Within CCSD(T)//ωB97X-D3(BJ), the IrOCl + O channel of gas-phase IrO<sub>2</sub>Cl dissociation (remark: not checked against measurements; some of this molecule's thresholds have a large triples correction; spin-contaminated) is found to have a bond dissociation energy at 0 K of 4.84 eV.

Within r2SCAN-D4//ωB97X-D3(BJ), the gas-phase dissociation GaMe2I → GaMeI + CH3 (remark: not checked against measurements) is found to have a bond dissociation energy at 0 K of 2.87 eV.